With r²SCAN+rVV10, we obtain for the reaction O-H* + SiMe4 → O-SiMe3* + CH4 (first ligand exchange) on amorphous SiO2 with 4.1 OH per nm² (1.45 nm² cell) (remark: one patch of a glass that a learned potential made; the reference surface relaxed to a lower form) a calculated gap of the thin slab with its surface states (before the step) of 6.16 eV and a calculated gap of the thin slab with its surface states (after the step, with any gaseous product gone) of 6.02 eV.
With PBEsol on HSE06 geometries, we obtain for the As-Fe pair (AsN–FeGa) in α-GaN (charge -1, spin 2, about C1 symmetry, nucleus: N with 4 Ga at 1.95 to 1.98 Å, 2.69 Å from the atom with the most spin) an isotropic ¹⁴N hyperfine coupling a of 6.44 MHz, an axial ¹⁴N hyperfine coupling b (A∥ = a + 2b) of 0.44 MHz, a quadrupole coupling eQVzz/h of ¹⁴N of -0.17 MHz and a net spin on the atom (in its Voronoi cell) of 0.039 electrons.
With PBEsol on r²SCAN geometries, we obtain for Zn solute in IrO<sub>2</sub> in #136 (rich limits from the elemental reference phases or the onset of spontaneous vacancy formation, neglecting secondary compound phases) (remark: not checked against measurements; this route is in doubt) an equilibrium activation energy of diffusion as an interstitial, from its most stable site (Ir-rich) of 3.47 eV and an equilibrium activation energy of diffusion as an interstitial, from its most stable site (O-rich) of 6.13 eV.
Calculations on C on B's site next to interstitial H in BN in F-43m (charge 0, C3v symmetry, atom: the defect's H, with 1 C and 1 N as neighbours) with r²SCAN yield a single-atom (Einstein) wavenumber (stiffest axis, with all other atoms held) of 2729 cm-1, a single-atom (Einstein) wavenumber (middle axis, with all other atoms held) of 1536 cm-1 and a single-atom (Einstein) wavenumber (softest axis, with all other atoms held) of 1525 cm-1.
With GGA-PBEsol, we obtain for the band of the antisymmetric C-H stretch of CH2 bonded to two C (one mode per cell) at the reacting site after the step N-H* + Ru(EtCp)(dmpd) → N-Ru(EtCp)* + Hdmpd (dmpd = 2,4-dimethylpentadienyl) on β-Si<sub>3</sub>N<sub>4</sub>(0001) with 6.0 NH<sub>2</sub>/nm² and 6.0 NH/nm² (lateral cell size 1.5 nm²) (remark: not checked against measurements; the product may have lower forms; rough, from few k-points) an infrared intensity (per cell, summed over both in-plane directions) of 12 km/mol.
Calculations on an O atom (bonded to 2 Ga and 1 Zn; 2.37 Å from the defect) at an O vacancy holding two H (charge +2; as one H on metal and a hydroxyl; the missing O was bonded to 2 In and 1 Ga; nearest metals In at 2.0 Å, In at 2.1 Å, Ga at 2.8 Å, Ga at 3.0 Å and Ga at 3.4 Å) in amorphous mixed oxide of indium, gallium and zinc in the atomic proportions 3:2:1 with HSE06 on r²SCAN geometries (remark: such values missed their lab check; a learned potential made the glass) yield a quadrupole coupling C_Q of ¹⁷O of 5.94 MHz.
With r²SCAN+rVV10, we obtain for the short-circuited W(110)/Pca2_1-Hf<sub>0.5</sub>Zr<sub>0.5</sub>O<sub>2</sub>(001)/W(110) heterostructure (8 cation planes thick, ordered alloy, bcc W strained to fit the film, single domain, polarization counted from cubic fluorite, with Sn in place of all the outermost cations at its top interface, polarized away from the top interface) (remark: not checked against measurements; an interface reacted) an out-of-plane polarization in the film's middle as a share of the bulk's of 94 %.
With LAK on r²SCAN geometries, we obtain for an H atom (neighbours Zn at 1.60 Å (which has 3 O), In at 2.02 Å (5 O); nearest O at 2.38 and 2.69 Å) at interstitial H (charge -1; as H on metal; nearest metals Zn at 1.6 Å, In at 2.0 Å, Zn at 2.4 Å, Zn at 2.7 Å and Zn at 3.1 Å) in In-Zn-O in the amorphous phase (In:Zn at. ratio 1:1) (remark: such values missed their lab check, which had only other elements; a learned potential made the glass; usually not the lowest form at this charge; includes a lasting rearrangement of the glass) a quadrupole coupling C_Q of ²H of 0.060 MHz and a field-gradient asymmetry η of 0.26.
With r²SCAN+rVV10, we obtain for F-covered Pd(111) at a coverage of 7.6 F atoms/nm², starting from the clean surface (lateral cell area of 0.79 nm²) (remark: a rebuilt layer, which a real surface needn't reach; its electronic state is in doubt; r2SCAN+rVV10's magnetism here may be an artefact) a mean Bader charge before the modification (surface Pd bonded to 1 F of the added atoms) of -0.04 e, a mean Bader charge after the modification (surface Pd bonded to 1 F of the added atoms) of 0.21 e, a mean length of the intact back bonds to Pd before the modification (surface Pd bonded to 1 F of the added atoms) of 2.754 Å and a mean length of the intact back bonds to Pd after the modification (surface Pd bonded to 1 F of the added atoms) of 2.766 Å.
Calculations on the recoil ejection of HfS from the surface of reconstructed clean monoclinic HfO<sub>2</sub>(001) after replacing O with S at a density of 2.8 per nm² (kick away from the surface along its normal, on HfS as a whole incl. bridging ligands, 4 Hf-O, 1 Hf-S and 1 S-Hf anchoring bonds, Hf 1.16 Å below the topmost atom, 1.06 nm² cell, 0 K) with r²SCAN molecular dynamics (remark: not checked against measurements; may be off, as the trajectory didn't conserve energy well; a weaker kick sends it skimming sideways, and might free it in the end; the threshold for a recoil of one of its atoms alone could be quite different) yield a threshold recoil energy (at which the Hf leaves as HfOS) of 17.6 eV.
Calculations on the homogeneous gas reaction in which SiH<sub>3</sub>N(CH<sub>3</sub>)<sub>2</sub> and SiCl(CH<sub>3</sub>)<sub>3</sub> swap ligands to yield SiH<sub>2</sub>ClN(CH<sub>3</sub>)<sub>2</sub> and SiH(CH<sub>3</sub>)<sub>3</sub> with ωB97X-D3(BJ) yield a Si-Cl distance (new bond in the first product) of 2.07 Å, a Si-Cl Mayer bond order (new bond in the first product) of 1.11, a Hirshfeld charge on the Si in the first product of 0.36 e, a Si-H distance (new bond in the second product) of 1.49 Å, a Si-H Mayer bond order (new bond in the second product) of 0.94 and a Hirshfeld charge on the Si in the second product of 0.36 e.
Calculations on the reaction ZrH2* + F* + SiH4(g) → ZrH3* + SiH3F(g) at a top Zr atom (originally bonded to 6 F; already out on the surface, 6.4 Å from its lattice site) on fluorinated (-111)-oriented slab of monoclinic ZrO<sub>2</sub> with 18.0 × 10¹⁴ fluorine atoms per cm² (after surface restructuring, in a cell of 1.33 nm²) with ωB97M-V//r²SCAN+rVV10 (remark: not checked against measurements; includes a rearrangement of the surface; the surface has many rebuilt forms, and lower ones may exist; the surface is metastable, as it has a lower form) yield a reaction energy of the ligand's uptake of 0.62 eV.
Calculations on a metal with a share of the trapped electrons at an O vacancy (charge 0) in amorphous mixed oxide of indium, gallium and zinc in the atomic proportions 4:1:1 with r²SCAN ΔSCF (remark: not checked against measurements; a learned potential made the glass; some sites may ionize in a larger cell; some sites aren't minima in HSE06; some sites include a lasting rearrangement of the glass) yield a core-level In 3d binding-energy shift (relative to its element's mean in the defect-free film, mean over 36 sites where that is In) of -0.24 eV, a core-level In 3d binding-energy shift (relative to its element's mean in the defect-free film, lowest of 36 sites where that is In) of -0.59 eV, a core-level In 3d binding-energy shift (relative to its element's mean in the defect-free film, highest of 36 sites where that is In) of 0.23 eV, a scatter (1σ) of the core-level In 3d binding-energy shift (over 36 sites where that is In) of 0.21 eV, a core-level In 3d binding-energy shift (relative to its element's mean in the defect-free film, mean over the 5 sites where it's bonded to 3 O) of -0.12 eV and a core-level In 3d binding-energy shift (relative to its element's mean in the defect-free film, mean over the 24 sites where it's bonded to 4 O) of -0.28 eV.
Calculations on gaseous ZrCl(OMe)2 (name: chlorodimethoxozirconium) with G0W0@ωB97X-D3(BJ)//ωB97X-D3(BJ) (remark: not checked against measurements) yield a binding energy of occupied level 7 (counted from the highest, with levels of like energy grouped) of 11.4 eV, a binding energy of occupied level 8 (counted from the highest, with levels of like energy grouped) of 12.3 eV, a binding energy of occupied level 9 (counted from the highest, with levels of like energy grouped) of 15.4 eV, a binding energy of occupied level 10 (counted from the highest, with levels of like energy grouped) of 15.7 eV, a binding energy of occupied level 11 (counted from the highest, with levels of like energy grouped) of 15.7 eV and a binding energy of occupied level 12 (counted from the highest, with levels of like energy grouped) of 15.7 eV.
Calculations on H diffusing along the Σ11 (113)[1-10] STGB of fcc Au with r²SCAN (remark: this method missed its lab check) yield a segregation energy from its most stable site in bulk Au (negative if bound) of -0.24 eV.
With r²SCAN ΔSCF on r²SCAN+rVV10 geometries, we obtain for a C atom (in C8H13Pt; bonded to H, 2 C and Pt; one of 4 alike) of the adsorbed product of the step Pt(MeCp)Me3 → Pt(MeCp)Me2* + Me* on bare (111)-oriented copper surface (1.14 nm⁻² coverage) (remark: its lab check passed, but had no case like this; the product may have lower forms; the hole is probably overscreened in this small cell; a charge-transfer final state, so the main line may lie higher) a core-level C 1s binding energy (from the Fermi level, calibrated to one measured line) of 284.52 eV.
Calculations on O_N-doped cubic BN (F-43m) at 6.25% N-site occupancy (5.3×10^21 cm^-3) (neutral dopants on a regular lattice, r2SCAN cell of the dopant-free crystal, SOC off) with r²SCAN (remark: not checked against measurements) yield a shift of the valence band edge on doping (aligned at the host's cores) of -0.237 eV, a spectral weight kept by the valence band edge of 98 %, a share of the valence band edge on O of 3.8 %, a shift of the conduction band edge on doping (aligned at the host's cores) of -0.185 eV, a spectral weight kept by the conduction band edge of 98 % and a share of the conduction band edge on O of 3.2 %.
With r²SCAN on HSE06 geometries, we obtain for the Cl-N pair (ClO–NO) in baddeleyite (ZrO<sub>2</sub>) (defect charge -1, S = 1/2, O positions (4 × Zr, d<sub>avg</sub> = 2.21 Å) and (3 × Zr, d<sub>avg</sub> = 2.09 Å), ~C1 point symmetry) a net spin on all the Cl atoms of 0.01 electrons, a net spin on all the N atoms of 0.00 electrons, a net spin on all the O atoms of 0.28 electrons and a net spin on all the Zr atoms of 0.70 electrons.
With HISS, we obtain for near-interface O interstitial in the m-HfO<sub>2</sub>(001)/a-SiO<sub>2</sub> stack (2.2 Å into the monoclinic HfO2 from interface 1, bonded to 2 Hf + 1 O at charge +2, bonded to 2 Hf + 1 Si at charge -2) (remark: one site in one model; a metastable level in HSE06; the defect moves or rebonds away from this site; not converged with the cell's size; its depth differs with its charge; the same calculation in HSE06 missed its lab check) a transition level above valence band of monoclinic HfO2 (0/-1) of 3.07 eV and a transition level above valence band of monoclinic HfO2 (-1/-2) of 2.09 eV.
With LAK on r²SCAN geometries, we obtain for a Zn atom (bonded to 4 O at 1.96 to 2.00 Å) in amorphous mixed oxide of indium, gallium and zinc in the atomic proportions 5:1:6 (non-defective cell, melt-quench realization 6) (remark: such values missed their lab check; a learned potential made the glass) a quadrupole coupling C_Q of ⁶⁷Zn of 16.2 MHz.
Calculations on gaseous Zr(OMe)4(NCMe) (name: (acetonitrile)tetramethoxozirconium) with binary-encounter-Bethe (BEB) theory on G0W0 levels//ωB97X-D3(BJ) (remark: not checked against measurements) yield a total electron-impact ionization cross section at 10 eV of 0.288 Å², a total electron-impact ionization cross section at 12 eV of 1.83 Å², a total electron-impact ionization cross section at 15 eV of 4.57 Å², a total electron-impact ionization cross section at 20 eV of 11.3 Å², a total electron-impact ionization cross section at 30 eV of 21.2 Å² and a total electron-impact ionization cross section at 50 eV of 29.8 Å².
Calculations on RhCl3* → RhCl2* + Cl* (MnP-type RhSi(011), b < a < c, Si-terminated, precovered with 12.6 Si nm⁻²) (1.58 nm² cell) with r²SCAN+rVV10//rev-vdW-DF2 (remark: the same calculation in rev-vdW-DF2 missed its lab check on clean surfaces' barriers; the surface itself rearranges; the layer rearranges into a higher form than its reference, and a lower one may exist; the search may have missed a lower arrangement of the layer; only an estimate, as no saddle converged; the clean surface's value is doubtful) yield an energy of the transition state less that on the clean surface, both relative to the gas of -1.41 eV.
Calculations on substitutional Nb at a site 4.7 Å below the Al(111) surface with rev-vdW-DF2 yield a height of Nb above the clean surface's top atoms of -4.77 Å, a displacement of Nb from the lattice site of 0.07 Å, a distance from Nb to the nearest Al of 2.82 Å, a Bader charge of Nb of -0.27 e and a largest displacement of a host atom of 0.08 Å.
With r²SCAN+rVV10//rev-vdW-DF2, we obtain for the reaction NiCl* → Ni* + Cl* on Ni-terminated δ-Ni2Si(100) (axes b < a < c) precovered with 15.3 Si per nm² (simulation cell of 1.05 nm² in the surface plane) (remark: this method puts whole depositions too far uphill; a bond is so stretched that an adsorbate may be little more than its pieces) a reaction energy (each species adsorbed separately) of -0.22 eV.